According to ωB97M-V//ωB97X-D3(BJ), the addition reaction WO2Cl2 + H2O → WO(OH)2Cl2 in the gas phase (remark: not checked against measurements) has an activation enthalpy at 298 K (from separated reactants, singlet path) of 46.4 kJ/mol.